Relaxed structures from a DFT study of an O vacancy holding one H in amorphous In-Al oxide (In:Al = 2:1)

They can include metastable forms and reference structures, such as a clean host or a free molecule. Learned potentials proposed many of the starting structures, and made any amorphous part.

A periodic cell (Al20HIn40O89, charge +1), relaxed in r2SCAN:
150
Lattice="12.4341 0 0 0 12.4341 0 0 0 12.4341" pbc="T T T"
O 4.229 4.386 0.028
Al 5.84 11.013 0.097
In 0.855 4.514 0.173
Al 6.098 7.846 0.229
O 7.81 8.302 0.158
O 1.977 6.228 0.283
In 4.365 2.273 0.354
O 9.603 5.981 0.456
O 5.272 9.376 0.469
O 6.383 1.442 0.583
O 10.854 0.929 0.703
In 0.872 0.846 0.835
In 10.829 11.133 0.843
O 3.011 0.678 0.935
O 11.415 4.133 0.965
Al 2.52 8.968 1.192
O 6.931 4.534 1.42
In 3.495 5.484 1.582
Al 11.866 8.006 1.634
O 2.122 3.905 1.758
O 0.272 11.515 1.802
O 5.48 11.584 1.794
O 6.258 7.303 1.931
Al 10.323 5.229 1.996
O 3.48 7.744 2.037
O 0.929 8.866 1.974
O 10.442 8.961 2.058
O 2.939 10.44 2.118
Al 3.748 11.999 2.064
In 8.475 8.044 2.183
In 6.982 2.657 2.294
O 4.818 2.618 2.412
O 11.695 6.45 2.441
In 10.546 1.814 2.607
O 0.265 1.874 2.581
In 7.543 11.687 2.631
In 5.179 9.098 2.67
O 9.66 11.285 2.652
O 8.348 1.189 2.977
O 8.938 6.157 2.962
Al 0.982 10.393 2.95
Al 1.219 3.236 3.068
O 10.049 3.794 3.11
O 7.168 9.644 3.096
In 6.526 5.585 3.198
O 4.313 5.734 3.505
O 3.606 0.332 3.648
Al 10.304 9.944 3.75
Al 3.968 2.078 3.79
Al 3.287 7.188 3.796
O 0.298 4.403 3.919
Al 0.177 6.131 3.947
O 6.984 3.738 4.135
O 12.037 9.83 4.095
O 1.64 6.974 4.183
O 2.427 2.765 4.261
O 9.252 8.572 4.385
O 4.202 8.542 4.461
O 1.731 10.879 4.508
O 10.647 1.597 4.781
O 7.068 6.739 4.92
O 7.114 11.764 4.855
In 10.989 3.818 5.032
In 9.17 6.526 5.054
Al 2.832 12.1 5.099
In 8.932 0.488 5.187
O 11.278 6.1 5.178
O 4.821 2.061 5.318
O 9.697 10.917 5.284
In 7.763 9.705 5.367
Al 0.506 10.016 5.654
Al 7.485 3.529 5.8
Al 1.873 2.671 5.956
O 9.074 4.396 5.963
O 4.154 11.452 6.075
In 5.78 0.367 6.153
O 2.033 0.865 6.154
O 7.555 1.76 6.218
O 0.153 2.951 6.204
In 4.021 9.289 6.433
In 11.868 1.051 6.498
O 6.126 9.149 6.531
O 12.334 11.47 6.538
Al 4.644 3.214 6.629
In 5.926 6.61 6.555
O 3.006 3.808 6.739
O 6.038 4.346 6.667
O 11.909 8.92 6.8
O 1.996 9.769 6.807
In 11.61 6.813 7.141
O 4.053 7.125 7.198
O 9.453 6.877 7.266
In 10.433 10.537 7.292
O 9.932 0.484 7.36
O 1.196 6.61 7.365
O 8.522 9.653 7.599
In 1.581 11.724 7.946
O 5.009 2.208 7.999
O 11.359 4.925 8.127
O 6.466 12.201 8.076
In 9.318 4.903 8.184
In 2.602 5.355 8.243
O 8.078 3.336 8.317
In 1.295 8.474 8.337
In 8.177 1.208 8.415
In 6.501 10.165 8.377
O 0.453 1.018 8.482
O 6.652 6.896 8.472
O 4.45 9.533 8.823
In 8.459 7.871 8.945
In 6.163 3.644 9.06
O 1.477 3.797 9.22
O 11.14 10.982 9.174
In 4.774 7.455 9.323
O 3.015 12.412 9.283
O 4.445 5.101 9.417
Al 12.211 4.169 9.458
O 1.402 10.256 9.534
In 11.185 0.571 9.632
In 4.923 0.74 9.621
O 2.643 7.239 9.591
O 12.167 7.971 9.744
O 11.192 2.763 9.923
O 6.727 1.691 10.001
O 9.056 5.999 10.004
In 1.848 1.857 10.088
O 7.046 9.221 10.111
O 9.196 0.54 10.188
In 3.3 10.437 10.426
O 9.585 8.782 10.621
O 3.813 2.131 10.791
O 12.241 5.311 10.845
In 11.484 9.756 10.799
H 0.846 11.718 10.773
O 6.545 4.502 10.878
O 0.53 0.143 11.108
Al 4.97 5.194 11.141
O 4.929 11.56 11.143
In 10.629 6.714 11.16
In 1.31 7.411 11.194
O 5.248 6.921 11.439
Al 8.168 9.558 11.422
In 7.88 1.141 11.659
O 0.807 2.527 11.898
O 2.444 9.141 11.896
In 10.915 2.72 11.976
In 8.09 4.805 12.137
O 8.878 2.885 12.272
O 11.93 7.89 12.321
O 7.618 11.105 12.26

A periodic cell (Al20HIn40O89, charge +1), relaxed in HSE06:
150
Lattice="12.4341 0 0 0 12.4341 0 0 0 12.4341" pbc="T T T"
O 4.297 4.397 0.05
Al 5.839 11.018 0.099
In 0.828 4.517 0.158
O 1.994 6.192 0.2
Al 6.104 7.856 0.225
O 7.81 8.327 0.172
In 4.375 2.279 0.371
O 9.579 5.94 0.437
O 5.28 9.382 0.492
O 6.389 1.481 0.569
O 10.849 0.936 0.727
In 0.887 0.85 0.845
In 10.835 11.148 0.855
O 3.014 0.696 0.962
O 11.405 4.122 0.959
Al 2.522 9.006 1.192
O 6.95 4.487 1.476
In 3.474 5.501 1.548
Al 11.866 8.005 1.638
O 2.103 3.941 1.752
O 0.268 11.529 1.809
O 5.496 11.612 1.786
O 6.263 7.282 1.918
Al 10.323 5.228 1.989
O 3.46 7.75 2.015
O 0.925 8.883 1.964
O 10.442 8.938 2.079
O 2.939 10.461 2.121
Al 3.762 12.008 2.071
In 8.472 8.053 2.189
In 6.962 2.618 2.34
O 4.818 2.58 2.437
O 11.706 6.437 2.426
In 10.564 1.831 2.611
O 0.276 1.885 2.574
O 9.641 11.251 2.64
In 5.191 9.055 2.669
In 7.539 11.669 2.655
O 8.344 1.167 2.986
O 8.952 6.174 2.954
Al 0.971 10.403 2.954
Al 1.23 3.243 3.064
O 10.059 3.796 3.11
O 7.154 9.634 3.1
In 6.506 5.567 3.207
O 4.303 5.743 3.46
O 3.618 0.322 3.663
Al 3.969 2.062 3.818
Al 3.275 7.185 3.772
Al 10.3 9.934 3.753
O 0.299 4.39 3.928
Al 0.176 6.114 3.933
O 12.034 9.834 4.101
O 6.966 3.726 4.158
O 1.636 6.956 4.165
O 2.431 2.763 4.262
O 4.195 8.53 4.441
O 9.235 8.577 4.397
O 1.723 10.883 4.506
O 10.644 1.59 4.774
O 7.061 6.698 4.925
O 7.129 11.762 4.862
In 10.991 3.81 5.028
In 9.167 6.522 5.041
Al 2.833 12.089 5.103
In 8.937 0.49 5.191
O 11.277 6.092 5.159
O 9.703 10.922 5.289
O 4.808 2.04 5.356
In 7.779 9.718 5.385
Al 0.511 10.018 5.659
Al 7.481 3.523 5.819
Al 1.873 2.661 5.956
O 9.078 4.386 5.952
O 4.157 11.441 6.07
In 5.783 0.342 6.15
O 2.041 0.856 6.155
O 7.554 1.75 6.221
O 0.15 2.924 6.188
In 4.029 9.279 6.414
In 11.862 1.04 6.499
O 6.13 9.195 6.52
O 12.341 11.469 6.547
In 5.926 6.586 6.559
Al 4.634 3.207 6.657
O 6.026 4.343 6.673
O 2.994 3.799 6.756
O 11.917 8.913 6.803
O 2.005 9.761 6.796
In 11.62 6.794 7.108
O 9.469 6.875 7.228
O 4.074 7.152 7.181
In 10.447 10.526 7.292
O 9.934 0.494 7.356
O 1.189 6.608 7.403
O 8.536 9.652 7.596
In 1.597 11.736 7.941
O 5.001 2.244 8.047
O 11.36 4.903 8.105
O 6.469 12.206 8.07
In 9.325 4.912 8.159
O 8.072 3.352 8.294
In 2.58 5.343 8.28
In 1.292 8.485 8.337
In 8.17 1.219 8.407
In 6.503 10.172 8.373
O 0.448 1.005 8.481
O 6.647 6.93 8.454
O 4.469 9.536 8.834
In 8.467 7.877 8.926
In 6.178 3.656 9.075
O 1.46 3.792 9.237
O 11.129 10.973 9.178
O 3.022 0.002 9.276
In 4.767 7.462 9.306
O 4.446 5.113 9.425
Al 12.189 4.153 9.455
O 1.444 10.274 9.5
In 11.174 0.559 9.612
In 4.908 0.771 9.646
O 2.644 7.249 9.588
O 12.204 8.02 9.786
O 11.199 2.734 9.93
O 9.102 6.05 9.929
O 6.724 1.699 9.998
In 1.831 1.854 10.103
O 7.061 9.232 10.092
O 9.187 0.553 10.166
In 3.314 10.449 10.405
O 9.575 8.781 10.626
O 3.783 2.121 10.829
O 12.187 5.279 10.841
In 11.44 9.761 10.818
H 0.842 11.727 10.774
O 6.573 4.562 10.863
O 0.524 0.145 11.112
Al 4.984 5.22 11.143
In 10.619 6.697 11.17
In 1.323 7.464 11.203
O 4.919 11.566 11.152
O 5.249 6.947 11.43
Al 8.16 9.563 11.414
In 7.87 1.127 11.645
O 0.802 2.524 11.911
O 2.449 9.175 11.898
In 10.921 2.706 11.975
O 8.889 2.855 12.23
In 8.065 4.739 12.201
O 7.609 11.118 12.232
O 11.92 7.857 12.333

A periodic cell (Al20HIn40O89, charge +1), relaxed in r2SCAN:
150
Lattice="12.4341 0 0 0 12.4341 0 0 0 12.4341" pbc="T T T"
O 4.299 4.356 0.002
O 7.872 8.342 0.083
Al 5.826 11.057 0.102
In 0.888 4.456 0.156
Al 6.148 7.872 0.161
O 2.038 6.16 0.283
In 4.34 2.242 0.355
O 9.649 6.005 0.418
O 5.299 9.39 0.412
O 6.366 1.411 0.578
O 10.751 0.882 0.701
In 0.842 0.737 0.762
O 3 0.648 0.941
O 11.436 4.138 0.928
In 10.822 11.065 0.864
Al 2.496 8.965 1.183
O 6.928 4.516 1.406
In 3.543 5.42 1.568
O 2.162 3.842 1.74
Al 11.889 7.972 1.663
O 5.473 11.559 1.813
O 6.316 7.31 1.86
O 0.244 11.483 1.858
Al 10.352 5.213 1.97
O 3.502 7.744 1.985
O 0.944 8.834 2.024
In 8.499 8.04 2.142
O 10.465 8.937 2.07
O 2.936 10.423 2.112
Al 3.737 11.98 2.071
In 6.976 2.637 2.28
O 4.813 2.607 2.409
O 0.253 1.833 2.501
O 11.712 6.412 2.456
In 10.538 1.757 2.611
In 5.194 9.089 2.616
O 9.65 11.25 2.678
In 7.542 11.673 2.664
O 8.948 6.138 2.923
O 8.331 1.171 2.993
Al 1.227 3.163 3.03
Al 0.977 10.369 2.982
O 10.071 3.765 3.079
O 7.176 9.626 3.08
In 6.565 5.591 3.164
O 4.359 5.739 3.465
O 3.629 0.306 3.657
Al 3.311 7.18 3.744
Al 3.976 2.054 3.789
Al 10.312 9.916 3.771
O 0.321 4.335 3.902
Al 0.215 6.064 3.935
O 6.993 3.734 4.109
O 12.043 9.79 4.127
O 1.68 6.906 4.157
O 2.415 2.699 4.253
O 4.221 8.533 4.417
O 9.255 8.539 4.373
O 1.733 10.873 4.525
O 10.653 1.562 4.793
O 7.083 6.729 4.896
O 7.121 11.737 4.88
In 10.998 3.772 5.009
In 9.191 6.492 5.019
Al 2.849 12.082 5.102
In 8.942 0.448 5.215
O 11.306 6.047 5.156
O 4.834 2.048 5.314
O 9.71 10.87 5.303
In 7.777 9.673 5.365
Al 0.512 9.989 5.676
Al 7.499 3.515 5.766
O 9.086 4.376 5.947
Al 1.87 2.639 5.954
O 4.164 11.437 6.091
In 5.794 0.364 6.169
O 2.058 0.834 6.183
O 7.57 1.76 6.227
O 0.151 2.908 6.22
In 4.034 9.262 6.392
In 5.93 6.581 6.522
O 6.137 9.137 6.53
In 11.823 1.034 6.581
Al 4.658 3.202 6.623
O 12.338 11.441 6.576
O 3.013 3.779 6.723
O 6.06 4.329 6.651
O 11.926 8.881 6.822
O 2.011 9.716 6.783
In 11.628 6.769 7.102
O 9.466 6.873 7.21
O 4.073 7.133 7.173
O 9.892 0.4 7.336
In 10.457 10.52 7.327
O 1.21 6.53 7.375
O 8.523 9.659 7.611
In 1.642 11.727 7.894
O 5.035 2.211 7.997
O 11.367 4.912 8.144
O 6.475 12.211 8.095
In 9.329 4.934 8.179
In 2.601 5.267 8.283
In 1.333 8.396 8.31
In 8.217 1.211 8.435
O 8.136 3.343 8.358
O 6.666 6.849 8.441
In 6.472 10.177 8.366
O 0.404 0.92 8.53
O 4.442 9.526 8.831
In 8.437 7.89 8.882
In 6.207 3.652 9.047
O 1.474 3.705 9.214
In 4.793 7.444 9.29
O 11.021 10.828 9.324
O 3.044 12.395 9.256
O 4.477 5.063 9.408
O 1.474 10.208 9.432
Al 12.22 4.13 9.469
In 4.935 0.77 9.623
O 2.68 7.177 9.585
In 11.244 0.457 9.836
O 12.263 8.063 9.834
O 11.193 2.741 9.948
O 6.747 1.711 10.011
O 9.161 6.169 9.955
H 10.097 9.805 9.994
In 1.806 1.739 10.123
O 7.013 9.202 10.092
O 9.21 0.524 10.197
In 3.311 10.473 10.421
O 9.592 9.08 10.511
O 3.773 2.093 10.801
O 6.63 4.584 10.831
O 12.323 5.33 10.817
In 12.306 10.114 10.912
Al 5.024 5.197 11.126
In 10.736 6.808 11.128
O 4.92 11.592 11.146
In 1.341 7.294 11.186
O 0.459 12.363 11.174
O 5.261 6.932 11.408
Al 8.124 9.654 11.382
In 7.894 1.13 11.674
O 0.796 2.474 11.89
O 2.3 9.209 11.88
In 10.908 2.683 11.998
In 8.123 4.814 12.166
O 7.592 11.167 12.227
O 8.87 2.885 12.29
O 12.01 7.844 12.372

A periodic cell (Al20HIn40O89, charge +1), relaxed in HSE06:
150
Lattice="12.4341 0 0 0 12.4341 0 0 0 12.4341" pbc="T T T"
O 4.364 4.353 0.023
In 0.877 4.47 0.148
O 7.877 8.367 0.088
Al 5.823 11.062 0.103
O 2.088 6.117 0.193
Al 6.161 7.88 0.157
In 4.355 2.236 0.363
O 9.621 5.963 0.404
O 5.314 9.394 0.438
O 6.376 1.45 0.563
O 10.764 0.885 0.723
In 0.856 0.75 0.772
O 11.435 4.147 0.92
In 10.859 11.069 0.867
O 3.002 0.66 0.963
Al 2.506 8.993 1.188
O 6.947 4.471 1.458
In 3.539 5.426 1.543
O 2.145 3.885 1.75
Al 11.895 7.963 1.671
O 6.331 7.293 1.847
O 5.488 11.589 1.803
O 0.257 11.5 1.871
Al 10.352 5.214 1.967
O 3.489 7.744 1.971
O 0.944 8.849 2.014
In 8.499 8.047 2.142
O 10.469 8.917 2.075
O 2.948 10.434 2.119
Al 3.751 11.987 2.078
In 6.953 2.599 2.321
O 4.809 2.563 2.429
O 0.26 1.848 2.497
O 11.717 6.403 2.462
In 10.552 1.766 2.615
In 5.205 9.049 2.615
O 9.641 11.215 2.645
In 7.545 11.655 2.672
O 8.957 6.153 2.921
O 8.328 1.149 2.995
Al 1.232 3.173 3.033
Al 0.971 10.372 2.989
O 10.081 3.764 3.074
O 7.165 9.619 3.078
In 6.562 5.575 3.174
O 4.361 5.746 3.427
O 3.628 0.294 3.671
Al 3.304 7.173 3.725
Al 3.97 2.036 3.814
Al 10.309 9.908 3.763
O 0.319 4.325 3.919
Al 0.214 6.05 3.935
O 6.977 3.72 4.129
O 1.681 6.888 4.146
O 12.04 9.79 4.131
O 2.414 2.696 4.259
O 4.217 8.52 4.4
O 9.24 8.545 4.377
O 1.729 10.86 4.531
O 10.644 1.559 4.781
O 7.081 6.69 4.906
O 7.134 11.739 4.878
In 10.994 3.765 5.004
In 9.191 6.494 5.011
Al 2.846 12.067 5.109
In 8.938 0.456 5.216
O 11.305 6.04 5.152
O 4.817 2.026 5.347
O 9.709 10.878 5.291
In 7.789 9.688 5.373
Al 0.513 9.985 5.684
Al 7.492 3.512 5.783
O 9.087 4.367 5.937
Al 1.865 2.625 5.958
O 4.167 11.421 6.079
In 5.793 0.338 6.157
O 2.059 0.821 6.184
O 7.56 1.754 6.231
O 0.143 2.881 6.206
In 4.037 9.254 6.373
In 5.934 6.56 6.53
O 6.141 9.185 6.517
In 11.812 1.023 6.573
Al 4.646 3.194 6.647
O 12.336 11.439 6.574
O 2.999 3.77 6.741
O 6.044 4.326 6.656
O 11.931 8.873 6.83
O 2.015 9.715 6.793
In 11.633 6.752 7.087
O 9.477 6.868 7.183
O 4.099 7.165 7.157
O 9.879 0.413 7.312
In 10.459 10.522 7.312
O 1.2 6.526 7.416
O 8.534 9.661 7.602
In 1.631 11.733 7.902
O 5.02 2.244 8.041
O 11.361 4.893 8.133
O 6.467 12.213 8.082
In 9.331 4.946 8.163
O 8.125 3.362 8.342
In 2.577 5.248 8.32
In 1.327 8.402 8.319
In 8.202 1.221 8.421
O 6.666 6.885 8.428
In 6.465 10.183 8.361
O 0.394 0.92 8.517
O 4.452 9.525 8.847
In 8.447 7.908 8.868
In 6.211 3.657 9.065
O 1.46 3.69 9.225
In 4.786 7.449 9.278
O 11.018 10.863 9.296
O 3.041 12.395 9.251
O 4.477 5.074 9.419
O 1.474 10.222 9.437
Al 12.206 4.115 9.466
In 4.912 0.787 9.637
O 2.679 7.182 9.578
In 11.233 0.477 9.82
O 9.214 6.224 9.897
O 12.291 8.1 9.874
O 6.735 1.71 10.003
O 11.199 2.725 9.966
H 10.062 9.85 9.984
In 1.78 1.725 10.146
O 7.019 9.212 10.073
O 9.199 0.543 10.17
In 3.315 10.477 10.408
O 9.581 9.13 10.503
O 3.741 2.07 10.832
O 6.651 4.621 10.826
O 12.301 5.307 10.806
In 12.273 10.143 10.878
Al 5.037 5.215 11.131
In 10.747 6.759 11.147
In 1.363 7.344 11.2
O 4.906 11.593 11.153
O 0.451 12.417 11.162
O 5.271 6.949 11.402
Al 8.111 9.668 11.371
In 7.884 1.127 11.654
O 0.798 2.489 11.912
O 2.336 9.216 11.886
In 10.926 2.675 12.011
In 8.099 4.748 12.219
O 7.581 11.183 12.202
O 8.889 2.855 12.251
O 12.018 7.761 12.397
